{"compound": "Fe3Pd5", "space_group": "P4/mmm", "method": "MEAM (force field)", "modulus of rigidity (Hill average) [GPa]": 40.02, "E_VRH [GPa]": 111.0, "single-crystal elastic constant C11 [GPa]": 282.7, "single-crystal elastic constant C12 [GPa]": 103.3, "single-crystal elastic constant C13 [GPa]": 136.1, "single-crystal elastic constant C33 [GPa]": 185.6}
{"compound": "monoclinic BaSnCuSe₃", "space_group": "P2₁/m", "method": "MACE-MPA-0 (machine-learned potential)", "modulus of rigidity (Hill average) [GPa]": 17.80, "E_VRH [GPa]": 44.95, "Poisson's ratio (Voigt–Reuss–Hill average)": 0.263, "longitudinal sound speed in the polycrystalline material [km s⁻¹]": 3.192, "polycrystalline transverse sound velocity [km s⁻¹]": 1.810, "Debye temperature from elastic constants [K]": 196.5}